Crystal; Space group; System; Functional; Remark; Calculated E_gap [eV]; experimental value
Ga3AlN3Sb; P3m1; on the lattice of Ga3AlN3As; DFT-LDA; -; 0.00; -
TiMoAlC; P-6m2; pressurized to 8 GPa; GGA-PBE; -; 0.00; -
Cu2InGaO4; C2/m; ε_[001] = +2%, uniaxial; LAK; -; 0.98; -
Sn2TiTaO6; Pmm2; -; rSCAN; -; 0.00; -
TiPt2Se3S3; -; sheet; r2SCAN+D3(BJ); -; 0.34; -
2H-CuInO2; P6_3/mmc; biaxially strained by -2% in the (0001) plane; HSEsol; -; 1.71; -
Zr4CAs4; I4/mmm; biaxially strained by -2.4% in the (001) plane; r²SCAN; -; 0.00; -
TaAs; I4_1md; biaxially strained by +1% in the (001) plane; GGA-PBE; -; 0.00; -
Ga3Al5N3As5; Cm; -; DFT-LDA; -; 0.00; -
ordered Al0.75In0.25; I4/mmm; biaxially strained by +1% in the (001) plane; DFT-LDA; -; 0.00; -
zinc-blende CuBr; -; biaxially strained by -1% in the (111) plane; GW (G₀W₀@PBE); -; 1.25; unstrained CuBr (cubic, F-43m): band gap 2.94 eV (293 K)
Li2ZnTiH8; P-1; pressurized to 15 GPa; PBE0; doubtful: the run may have ended in a false, metastable or unconverged electronic or spin state; 0.00; -
GaAs; -; -; rSCAN; -; 0.92; band gap 1.43 eV (sphalerite, at Γ)
SnTi3S8; P-4; -; GGA-PBEsol; -; 1.32; -
willemite-II Si3N4; I-43d; +1% biaxial strain in the (111) plane; r²SCAN; -; 4.47; unstrained Si3N4 (amorphous): band gap 5.0 eV (298 K)
La2Mn3AuSi4; P-4m2; -; DFT-LDA; -; 0.00; -